| Crystal | Symmetry | System | Functional | Remark | Top optical phonon [cm⁻¹] |
|---|---|---|---|---|---|
| Ti₃Rh | #221 | - | DFT (PBEsol) | without LO-TO splitting | 295 |
| Sc₂N | #186 | biaxially strained by +3.6% in the (112̄0) plane | DFT (PBEsol) | without LO-TO splitting | 466 |